DFT results

r2SCAN with HSE06 band edges run on DyPtSb (F-43m), Sb vacancy (remark: further charges may be stable; 4f levels left out) finished: charge-state transition level (0/+) referenced to the VBM = 0.15 eV, charge-state transition level (0/+) under the CBM = 0.62 eV
HSE run on wurtzite AlN (P63mc), Sn on Al's site finished: charge-state transition level (−/+) referenced to the VBM = 4.52 eV, charge-state transition level (−/+) under the CBM = 1.08 eV
HSE run on orthorhombic UO2Cl2 (Pnma), H interstitial defect finished: charge-state transition level (0/+) referenced to the VBM = 1.44 eV, charge-state transition level (0/+) under the CBM = 1.99 eV
r2SCAN+rVV10 with HSE06 band edges run on monoclinic AgBi2Se3Cl (P2_1/m), substitutional Pb on the Bi site, Wyckoff position 2e at (0.19, 0.25, 0.93) finished: charge-state transition level (−/0) referenced to the VBM = 0.00 eV, charge-state transition level (−/0) under the CBM = 1.10 eV